cubic ordered In0.75Ga0.25 in Pm-3m | PET-OMat-S (machine-learned potential) | softest optical mode frequency at q = 0 (negative if unstable): 44.22 1/cm
NaBaZr2O6 in P4/mmm | HSE06 hybrid DFT | volume: 14.5 Å³/atom
monoclinic As6 Mg4 P1 V1 in Cm | PET-OMAD-S (machine-learned potential) | formation energy per atom: -0.18 eV atom⁻¹
tetragonal ordered RuRh2In2.5Ga0.5 in I4mm | PET-OMat-S (machine-learned potential) | Hill shear modulus: 61.74 GPa | VRH-averaged elastic modulus E: 163.3 GPa | highest Gamma-point phonon wavenumber of the calculated cell: 216.5 1/cm | energy of mixing ΔE_mix (reference states: RuRh2Ga3 and RuRh2In3, both in space group P4/mmm): 19.66 meV atom⁻¹ | polycrystalline Poisson's ratio ν (Hill average): 0.323 | vL (polycrystal): 4.721 km s⁻¹
trigonal C4 Si1 Ta1 Ti2 in P3m1, -2.4% [0001] uniaxial strain | revTPSS | density of states N(E) averaged over approximately EF ± 0.2 eV: 0.257 states/eV per atom
tetragonal Ga1 Pt2 Zn1 in I4/mmm | mBEEF | formation energy per atom: -0.65 eV atom⁻¹
orthorhombic C1 Si6 Sn3 in Imm2, P = 2 GPa | DFT (PBEsol) | density of states N(E) averaged over approximately EF ± 0.2 eV: 0.137 states/eV per atom
monoclinic Ni3 Ti2 in C2/m | DFT (PBEsol) | volume: 12.3 Å³/atom
Cu3Au-type HfIr3, P = 2 GPa | r2SCAN meta-GGA | a-axis lattice constant: 3.933 Å | calculated density: 20.61 g/cc | nearest-neighbor distance averaged over all atoms: 2.781 Å | ⟨d⟩ from the Hf site to its 12 NNs: 2.781 Å; vs experiment: HfIr3 (L1_2, Pm-3m) at ambient pressure: a = 3.935 Å
cubic Au1 Cl3 K4 in Pm-3m | N12-SX | reciprocal of the direction-averaged inverse hole effective mass: 3.135 m_e
tetragonal Ir2 Ni1 W1 in P4/mmm | HSE06 hybrid DFT (remark: without LO-TO splitting) | highest-frequency Γ mode without LO–TO splitting: 210 1/cm
tetragonal C2 Hf1 Ta1 in P4/mmm | DFT (PBEsol) (remark: without LO-TO splitting) | highest-frequency Γ mode without LO–TO splitting: 638 1/cm
monoclinic ordered K0.75Na0.25CN in Pm | evGW0@r2SCAN | calculated energy band gap: 9.83 eV
rhombohedral Cd1 Y1 in R-3m | DFT (PBEsol) | elastic constant C33: 126.0 GPa | elastic constant C44: 26.18 GPa | polycrystalline Poisson's ratio ν (Hill average): 0.297 | vL (polycrystal): 3.959 km s⁻¹ | transverse wave speed cT in a polycrystalline solid: 2.127 km s⁻¹ | ΘD (elastic): 241.4 K
VTe2 in P-6m2 | HSE06 hybrid DFT | largest atomic spin magnetic moment: 1.461 μ_B
monoclinic Ag2 Cd1 Se3 Si1 Te1 in Cm, -3% biaxial strain parallel to (100) | HSE06 hybrid DFT | calculated minimum vertical band gap: 1.237 eV | E_strain: 10.84 meV atom⁻¹ | mean biaxial stress (tension positive): -2.050 GPa
hexagonal Al1 Hf2 in P63/mmc | HSE06 hybrid DFT | volume: 19.9 Å³/atom
tetragonal Cd1 Li1 P1 Te4 in I-4 | DFT (PBEsol) | softest optical mode frequency at q = 0 (negative if unstable): 23.86 1/cm
orthorhombic Cu2 Ge1 S2 Te2 Zn1 in Fmm2, P = 4 GPa | r2SCAN meta-GGA (remark: without LO-TO splitting) | highest-frequency Γ mode without LO–TO splitting: 329 1/cm
B2 FeSi, +2% biaxial strain parallel to (111) | r2SCAN meta-GGA | density of states N(E) averaged over approximately EF ± 0.2 eV: 0.259 states/eV per atom | E_strain: 9.841 meV atom⁻¹ | mean biaxial stress (tension positive): 7.835 GPa
Nb2VSi2 in P4/mbm | HSE06 hybrid DFT | density of states N(E) averaged over approximately EF ± 0.2 eV: 0.461 states/eV per atom
NiSiO3 in R-3, -2.25% uniaxial strain along [0001] | rigid-ion Morse (force field) | E_strain: 5.159 meV atom⁻¹ | applied uniaxial stress (σ > 0 for tension): -8.073 GPa
spinel CdIn2O4 in Fd-3m | r2SCAN meta-GGA | formation energy per atom: -1.70 eV atom⁻¹
tetragonal Cu1 Hf1 Ru1 Si2 in I-4m2, +2.25% biaxial strain parallel to (001) | DFT (PBEsol) (remark: without LO-TO splitting) | highest-frequency Γ mode without LO–TO splitting: 536 1/cm